First-principles data

When In(101) on Nb-ended Nb2AlC(0001) (211 MAX structure) is calculated with r2SCAN+rVV10, the interfacial work of separation is 3.31 J/m², the work of adhesion Wad (at most 2γ_metal) is 1.03 J/m², the wetting angle is 0 deg and the interface spacing is 2.41 angstrom.
When the PdCoO₂(011̄2)/KO(110) interface is calculated with r2SCAN+rVV10 (remark: this method failed a lab check: work of separation), the interfacial work of separation is 1.12 J/m².
We ran r2SCAN+rVV10 on the monoclinic HfZrO₄(102̄) [ferroelectric hafnia (210)]/AlGaN₂(100) [wurtzite (11-20)] interface and found that its interfacial work of separation is 2.18 J/m², its shortest interfacial contact distance is 1.81 angstrom and its interfacial dipole is -0.37 eV.
When the ErAs(100)/AlInP₂(001) [zincblende (100)] interface is calculated with r2SCAN+rVV10 (remark: this method failed a lab check: work of separation), the interfacial work of separation is 1.30 J/m².
When the PaAs₂(001)/Ga₂AsP(001) [zincblende (100)] interface is calculated with r2SCAN+rVV10 (remark: this method failed a lab check: work of separation), the interfacial work of separation is 1.43 J/m².
When rock salt-structured NaCl(001) with an Al₃Sc(111) overlayer is calculated with r2SCAN+rVV10 (remark: this method failed a lab check: a work of adhesion's change between two substrates), the interfacial work of separation is 0.30 J/m², the work of adhesion Wad (at most 2γ_metal) is 0.30 J/m² and the wetting angle is 143 deg.
We ran r2SCAN+rVV10 on Fm-3m Al(100) on Fm-3m PbSe(100) (remark: this method failed a lab check: work of separation) and found that its interfacial work of separation is 0.69 J/m².
When Pm-3m RuAl(110) on Im-3m W(110) is calculated with r2SCAN+rVV10, the interfacial work of separation is 5.39 J/m², the shortest interfacial contact distance is 2.44 angstrom and the interfacial contact potential is -0.17 eV.